Simulation summary

- amorphous In-Zn oxide (In:Zn = 1:1), O atom (bonded to 3 In and 1 Zn; 3.78 Å from the defect) at an O vacancy (charge 0; the missing O was bonded to 3 In; nearest metals In at 1.8 Å, In at 1.9 Å, In at 2.7 Å, Zn at 3.0 Å and Zn at 3.3 Å): LAK on r2SCAN geometries (remark: such values missed their lab check; a learned potential made the glass) quadrupole coupling C_Q of ¹⁷O -2.37 MHz
- gas-phase reaction cyclo[C(CH3)CH2CH2CH2CH2CH] → cyclo[C(CH3)CH2CH2CH2CHCH] + H: a collision-limit estimate on ωB97M-V//PBE0-D3(BJ) with Lindemann falloff (remark: not checked against measurements) log10 of an upper bound on the rate constant in s⁻¹ (300 °C, in 100 Pa of N2) -14.6